First-principles data

## Ba3AlF9 (space group Pnma)
r2SCAN meta-GGA results
Pugh's ductility index (B/G): 2.58
speed of longitudinal sound waves: 4.12 km/s
shear sound velocity: 2.08 km/s
average sound velocity: 2.34 km/s
Debye temp.: 276 K
lower limit of lattice thermal conductivity: 0.73 W/m-K

## Y2FeGe4 (space group Amm2)
r2SCAN meta-GGA results
NN Fe–Ge separation: 2.32 Å
dNN(Ge–Ge): 2.59 Å
NN Y–Ge separation: 2.97 Å